{"formula": "the reaction cyclo[C(CH)CHCHCHCH]* + O* → cyclo[C(C)CHCHCHCH]* + OH* on Rh(111)", "xc": "rev-vdW-DF2", "remark": "not checked against measurements", "reaction energy with each species adsorbed separately [eV]": 0.26}
{"formula": "the reaction Ir(CH2CHCH2)3* → Ir(CH2CHCH2)2(CH2CCH2)* + H* on Ir(111)", "xc": "optB88-vdW//rev-vdW-DF2", "remark": "this method puts whole depositions too far uphill", "reaction energy with each species adsorbed separately [eV]": -2.76}
{"formula": "H-transfer step from adsorbed CH3C(CH2)C(CH3)CH2O to the Ru(10-15) surface, CH3C(CH2)C(CH3)CH2O* → CH3C(CH2)C(CH3)CHO* + H*", "xc": "rev-vdW-DF2", "remark": "not checked against measurements", "reaction energy with each species adsorbed separately [eV]": -0.77}
{"formula": "hydroxylated monoclinic HfO2(001), with 7.6 bridging OH per nm²", "case": "reaction O-H* + WF6 → O-WF5* + HF (first ligand exchange), periodic cell with a 1.06 nm² cross section", "xc": "RPBE//r²SCAN+rVV10", "remark": "not checked against measurements; other bonds change too", "reaction energy from separated reactants to separated products [eV]": -0.16, "relative energy of the adsorbed product state before desorption (separated reactants = 0) [eV]": 0.94}
{"formula": "the reaction Ta(NH2)Br3* → TaBr3* + NH2* on N-terminated ε-TaN(10-11)", "xc": "rev-vdW-DF2", "remark": "this method puts whole depositions too far uphill", "reaction energy with each species adsorbed separately [eV]": -0.56}
{"formula": "amorphous SiO2 with 4.1 OH per 100 Å² of surface", "case": "reaction O-H* + Ru(tmm)(CO)3 → O-Ru(CO)3(tmm·H)* (Ru(tmm)(CO)3 = tricarbonyl(trimethylenemethane)ruthenium) at a full inhibitor layer of CF3COOH (bound by CF3COOH + OH* → C2O2F3* + H2O; 3.4 per nm²), less one molecule per cell,, lateral cell area: 1.45 nm²", "xc": "optB88-vdW//r²SCAN+rVV10", "remark": "not checked against measurements; one patch of a glass that a learned potential made; the slab has a lower form", "reaction energy to the adsorbed products, relative to the separated reactants [eV]": -0.51}
{"formula": "Mo(110) clean surface", "case": "reaction MoCl4* → MoCl3* + Cl* (further dissociation; following MoCl5 → MoCl4* + Cl*; the grafted Mo is bonded to four Mo of the surface), 1.12 nm² slab cell", "xc": "r²SCAN+rVV10", "remark": "not checked against measurements", "ΔE_rxn, product at the best site found [eV]": 0.23}
{"formula": "amorphous Si3N4, surface groups: 4.3 NH2/nm² + 4.3 NH/nm²", "case": "reaction N-H* + APTES → N-Si(OEt)2(C3H8N)* + EtOH (APTES = (3-aminopropyl)triethoxysilane), lateral cell area: 1.16 nm²", "xc": "HSE06-D3(BJ)//r²SCAN+rVV10", "remark": "not checked against measurements; its edge-sharing tetrahedra may be unusually reactive; one patch of a glass that a learned potential made; the slab has a lower form", "reaction energy to the adsorbed products, relative to the separated reactants [eV]": -0.73, "reaction energy from the separated reactants to the separated products [eV]": -0.10, "ΔE_rxn (separated reactants → separated products, surface annealed) [eV]": -0.39, "ΔE_des (gaseous product) [eV]": 0.63}
{"formula": "decomposition of adsorbed CH3C(C)CH2 to adsorbed CH2CC and CH3 over the Mo/N-terminated (001) surface of β-Mo2N", "xc": "RPBE//rev-vdW-DF2", "remark": "not checked against measurements; the program warned about an electronic state", "reaction energy with each species adsorbed separately [eV]": 0.08}
{"formula": "clean Si(001)-(2×1)", "case": "reaction GeH4(g) → GeH3* + H* (dissociative adsorption) at neighbouring atoms of two dimers in one row (bare Si and bare Si), 2.36 nm² slab cell", "xc": "RPBE//r²SCAN+rVV10", "remark": "not checked against measurements; other bonds change too; the product isn't quite the equation's", "reaction energy with the separated reactants as the zero of energy, to the product [eV]": -1.13}
{"formula": "non-crystalline Si2N2O", "case": "reaction Si-N + HF → Si-F + H-N of one molecule with one Si-N bond, one bond chosen for a low-lying TS, d(Si–N) = 1.75 Å, ∠Si–N–Si = 115° and 154° from this bond, 4 N on the attacked Si, 3 Si on the leaving N", "xc": "r²SCAN+rVV10", "remark": "this method missed its lab check on reaction energies; a learned potential made the glass; the attacked bond doesn't fully break", "ΔE_rxn (vs. free molecule + empty glass, negative = favourable) [eV]": -0.27}
{"formula": "TiN(111), with a full layer of O in the places of the next N, and H on one O in three", "case": "reaction RuCp2 → C10H9Ru* + H* (by C-H scission; RuCp2 = bis(cyclopentadienyl)ruthenium), 0.93 nm² cell", "xc": "rev-vdW-DF2//r²SCAN+rVV10", "remark": "not checked against measurements", "reaction energy to the adsorbed products, relative to the separated reactants [eV]": 1.07}